Computed values

Q: What does HSE give for an O vacancy with added H and NH2 near the interface of SiO2 on Si(001) (model 2) (0.8 Å deep in Si, measured from interface 1) (remark: one site in one model; a metastable level; a lower structure may be missing; this method missed its lab check)?
A: The transition level above valence band of Si (+2/+1) is 0.27 eV and the transition level above valence band of Si (+1/0) is 0.18 eV.

Task: estimate the HISS result for interstitial O near the interfaces of the HfO2/SiO2 stack on Si(001) (0.9 Å into the amorphous HfO2 from interface 2, the first interface of SiO2 with HfO2, bonded to 1 Hf + 1 O + 1 Si at charge 0, bonded to 1 Hf + 2 Si at charge -2) (remark: one site in one model; one charge is only metastable; includes a wider rearrangement of the stack; the defect moves or rebonds away from this site; not converged with the cell's size; its depth differs with its charge; the same calculation in HSE06 missed its lab check).
Answer: transition level above valence band of Si (0/-1) -0.28 eV, transition level above valence band of Si (0/-2) -0.86 eV and transition level above valence band of Si (-1/-2) -1.43 eV